Simulation summary

Task: estimate the PW91 result for TiNbRu4Al2 in P4/mmm (superlattice with a 2 + 2 repeat).
Answer: theoretical E_g 0.00 eV

Task: estimate the HSE06 result for a sheet of MoTe2 (two layers, turned 180°, Te over Mo).
Answer: theoretical E_g 1.42 eV

Task: estimate the HSE06 result for an isolated sheet of zirconium disulfide (ZrS2).
Answer: theoretical E_g 1.90 eV

Q: What does r2SCAN+D3(BJ) give for Ge4S3Se4Te in P3m1?
A: The theoretical E_g is 0.00 eV.